Calculated properties

Calculations on trigonal PtCaTeO6 (space group P312, No. 149) with r2SCAN meta-GGA yield a powder d_eff of 1.43 pm/V, a maximum second-order NLO coefficient d for co-polarized fundamental and SH waves of 2.07 pm/V and a Miller's ratio of 0.042 pm/V. Calculations on Sr2CdAs2 (space group Cmc21) with r2SCAN meta-GGA yield a powder d_eff of 10.5 pm/V, a maximum second-order NLO coefficient d for co-polarized fundamental and SH waves of 23.9 pm/V and a Miller's ratio of 0.022 pm/V. With r2SCAN meta-GGA, we obtain for orthorhombic SnS (space group Cmc2_1, No. 36) a powder d_eff of 70.2 pm/V, a maximum second-order NLO coefficient d for co-polarized fundamental and SH waves of 110 pm/V and a Miller's ratio of 0.053 pm/V. Calculations on tetragonal Ag2BaSiSe4 (space group I-42m, No. 121) with r2SCAN meta-GGA yield a powder d_eff of 8.41 pm/V, a maximum second-order NLO coefficient d for co-polarized fundamental and SH waves of 11.5 pm/V and a Miller's ratio of 0.047 pm/V. With r2SCAN meta-GGA, we obtain for orthorhombic Y2TeO6 (space group P2_12_12_1, No. 19) a powder d_eff of 0.04 pm/V, a maximum second-order NLO coefficient d for co-polarized fundamental and SH waves of 0.06 pm/V and a Miller's ratio of 0.002 pm/V. Calculations on NbOI3 (space group C2) with r2SCAN meta-GGA yield a powder d_eff of 24.8 pm/V, a maximum second-order NLO coefficient d for co-polarized fundamental and SH waves of 33.6 pm/V and a Miller's ratio of 0.149 pm/V. Calculations on Zn4B6O12S (space group I-43m) with r2SCAN meta-GGA yield a powder d_eff of 0.69 pm/V, a maximum second-order NLO coefficient d for co-polarized fundamental and SH waves of 0.95 pm/V, a refractive index of 1.806 and a Miller's ratio of 0.060 pm/V. Calculations on monoclinic Rb3VO8C (space group Cm, No. 8) with r2SCAN meta-GGA yield a powder d_eff of 2.08 pm/V, a maximum second-order NLO coefficient d for co-polarized fundamental and SH waves of 4.67 pm/V and a Miller's ratio of 0.561 pm/V. With r2SCAN meta-GGA, we obtain for orthorhombic TaCu2TlS4 (space group Ama2, No. 40) a powder d_eff of 16.7 pm/V, a maximum second-order NLO coefficient d for co-polarized fundamental and SH waves of 25.4 pm/V and a Miller's ratio of 0.134 pm/V. With r2SCAN meta-GGA, we obtain for orthorhombic Ga5P3Se2S (space group Pmm2, No. 25) a powder d_eff of 31.2 pm/V, a maximum second-order NLO coefficient d for co-polarized fundamental and SH waves of 43.3 pm/V and a Miller's ratio of 0.097 pm/V. Calculations on Al2SnO(BO3)2 (space group R32) with r2SCAN meta-GGA yield a powder d_eff of 2.13 pm/V, a maximum second-order NLO coefficient d for co-polarized fundamental and SH waves of 3.08 pm/V and a Miller's ratio of 0.313 pm/V. With r2SCAN meta-GGA, we obtain for rhombohedral VCu3Te3Se (space group R3m, No. 160) a powder d_eff of 21.1 pm/V, a maximum second-order NLO coefficient d for co-polarized fundamental and SH waves of 30.7 pm/V and a Miller's ratio of 0.033 pm/V. With r2SCAN meta-GGA, we obtain for dravite (NaMg3Al6Si6O31B3H4) a powder d_eff of 0.30 pm/V, a maximum second-order NLO coefficient d for co-polarized fundamental and SH waves of 0.53 pm/V and a Miller's ratio of 0.070 pm/V. Calculations on monoclinic Cu3POSe3 (space group Cm, No. 8) with r2SCAN meta-GGA yield a powder d_eff of 75.4 pm/V, a maximum second-order NLO coefficient d for co-polarized fundamental and SH waves of 148 pm/V and a Miller's ratio of 0.147 pm/V. Calculations on orthorhombic SnSr2SeS3 (space group Ama2, No. 40) with r2SCAN meta-GGA yield a powder d_eff of 11.6 pm/V, a maximum second-order NLO coefficient d for co-polarized fundamental and SH waves of 19.0 pm/V and a Miller's ratio of 0.182 pm/V. With r2SCAN meta-GGA, we obtain for monoclinic AsS2 (space group P2_1, No. 4) a powder d_eff of 15.5 pm/V, a maximum second-order NLO coefficient d for co-polarized fundamental and SH waves of 35.8 pm/V and a Miller's ratio of 0.059 pm/V.